First-principles data

| crystal | case | theory | remark | oxygen-17 quadrupolar coupling C_Q [MHz] |
|---|---|---|---|---|
| amorphous InGaZnO4 of low density (5.53 g/cm³) | O atom (bonded to 2 In and 2 Zn at 1.92 to 2.23 Å), defect-free, quenched sample 3 | r²SCAN with semicore states | such values missed their lab check; a learned potential made the glass | -1.33 |